DFT results

rev-vdW-DF2 predicts that the band of the symmetric Si-O stretch of OH bonded to Si (mixed with the Si-O stretch of OH bonded to Si; bend of OH bonded to Si; one mode per cell) at the reacting site before the step O-H* + SiMe3Cl → O-SiMe3* + HCl on amorphous SiO2 with 4.1 OH per nm² (1.5 nm² cell) (remark: not checked against measurements; one small patch, and a learned potential made the glass) has an infrared intensity per cell for polarization perpendicular to the surface of 8.4 km/mol.
r2SCAN+rVV10 gives the band of the antisymmetric Mo-O stretch of O bonded to three Mo and Si (the higher in wavenumber of 2 such; one mode per cell) at the reacting site after the step SiMe3(NMe2) → SiMe3* + NMe2* on Mo(110), with half a layer of O in threefold hollows (2×1) (1.1 nm² cell) (remark: not checked against measurements; the product may have lower forms) an infrared intensity per cell for polarization perpendicular to the surface of 0.0 km/mol.
r2SCAN+rVV10 predicts that the band of the bend of OH bonded to two Hf (the 4th highest in wavenumber of 6 such; 2 modes per cell) on HfO2 (amorphous, surface OH: 6.7 nm⁻²) (1.2 nm² cell) (remark: not checked against measurements; one small patch, and a learned potential made the glass) has an infrared intensity per cell for polarization perpendicular to the surface of 45 km/mol.
PBEsol predicts that the band of the symmetric C-H stretch of CH2 bonded to C and N (2 modes per cell) at the reacting site before the step O-SiH2(NEt2)* + H2O → O-SiH2(OH)* + HNEt2 (earlier: SiH2(NEt2)2 binds at O-H and loses NEt2 as HNEt2) on InGaZnO4 (amorphous, surface OH: 6.9 nm⁻²) (1.2 nm² cell) (remark: not checked against measurements; one small patch, and a learned potential made the glass; rough, from few k-points) has an IIR per cell (in-plane, x + y) of 47 km/mol.
rev-vdW-DF2 predicts that the band of the skeletal bend at CH bonded to two C and Ru (mixed with the bend of CH bonded to two C and Ru; skeletal bend at Ru bonded to two C and 9 Ru; the 2nd highest in wavenumber of 3 such; one mode per cell) at the reacting site after the step RuCp2 → Ru(C5H5)* + C5H5* on bare Ru(0001) (1.0 nm² cell) (remark: not checked against measurements; the product may have lower forms) has an infrared intensity per cell for polarization perpendicular to the surface of 0.0 km/mol.
PBEsol gives the band of the Si-F stretch of F bonded to Si (mixed with the antisymmetric Si-N stretch of NH bonded to two Si; motion of the slab's own bonds; 9 modes per cell) on β-Si3N4(0001) with 6.0 F and 6.0 NH per nm² (1.5 nm² cell) (remark: not checked against measurements) an infrared intensity per cell for polarization perpendicular to the surface of 260 km/mol.
PBEsol predicts that the band of the C-C stretch of CH3 bonded to C (the highest in wavenumber of 3 such; 3 modes per cell) at the reacting site after the step Si-H* + Hf(NEt2)4 → Si-Hf(NEt2)3* + HNEt2 on Si(100)-(2×1), with one H on each dimer atom (1.2 nm² cell) (remark: not checked against measurements; the product may have lower forms; rough, from few k-points) has an IIR per cell (in-plane, x + y) of 65 km/mol.
PBEsol predicts that the band of the Mo-O stretch of O bonded to Mo and Si (mixed with the Si-O stretch of O bonded to Mo and Si; one mode per cell) at the reacting site after the step O-H* + MoO2Cl2 → O-MoO2Cl* + HCl on Si0.5Ge0.5(100) dimer row with OH on Si and H on Ge in every dimer, alternating side to side (1.2 nm² cell) (remark: not checked against measurements; one random arrangement of the alloy; the product may have lower forms; rough, from few k-points) has an IIR per cell (in-plane, x + y) of 540 km/mol.
PBEsol gives the band of the bend of CH bonded to two C and two W (mixed with the C-C stretch of CH bonded to two C and W; one mode per cell) at the reacting site after the step aniline → NHPh* + H* (aniline dissociates at a bond to H) on W(110) with no preadsorbed species (1.1 nm² cell) (remark: not checked against measurements; the product may have lower forms) an infrared intensity per cell for polarization perpendicular to the surface of 4.7 km/mol.
rev-vdW-DF2 predicts that the band of the O-H stretch of hydrogen-bonded OH bonded to two Al (the lower in wavenumber of 2 such; one mode per cell) at the reacting site after the step O-SiMe3* + AlMe3 → O-AlMe2* + SiMe4 (earlier: SiMe3(NMe2) binds at O-H and loses NMe2 as HNMe2) on hydroxylated α-Al2O3(0001), with 15.3 bridging OH per nm² (1.4 nm² cell) (remark: not checked against measurements; the product may have lower forms) has an infrared intensity per cell for polarization perpendicular to the surface of 230 km/mol.
r2SCAN+rVV10 predicts that the band of the antisymmetric C-H stretch of CH3 bonded to N (the lower in wavenumber of 2 such; 7 modes per cell) at the reacting site after the step O-H* + Hf(NMe2)4 → O-Hf(NMe2)3* + HNMe2 on 4H-SiC(0001) surface with each topmost Si atom terminated by one OH group (1.0 nm² cell) (remark: not checked against measurements; an idealized termination; the product may have lower forms) has an infrared intensity per cell for polarization perpendicular to the surface of 110 km/mol.
rev-vdW-DF2 gives the band of the antisymmetric N-C stretch of CH3 bonded to N (mixed with the rock of CH3 bonded to N; the higher in wavenumber of 2 such; one mode per cell) at the reacting site before the step NMe2* + H* → HNMe2 (earlier: HNMe2 dissociates at a bond to H) on Ir(111) with no preadsorbed species (1.0 nm² cell) (remark: not checked against measurements) an infrared intensity per cell for polarization perpendicular to the surface of 0.0 km/mol.